## Ru(0001) (clean surface), surface Ru atom (bonded to H and 9 Ru, and to C of the adsorbate; level with the adsorbate-free surface's top heavy atom; one of 2 alike) beside intact adsorbed Pt(MeCp)Me3, surface coverage 0.99 nm⁻²
r2SCAN+rVV10 results
remark: partly dissociated, with a bond stretched by over 18%; at best metastable, as a reacted form is lower
ruthenium–hydrogen bond length: 1.97 Å
smallest bonded Ru–Ru distance: 2.59 Å
maximum Ru–Ru bond length: 2.77 Å
Ru–C(ads) bond length: 2.44 Å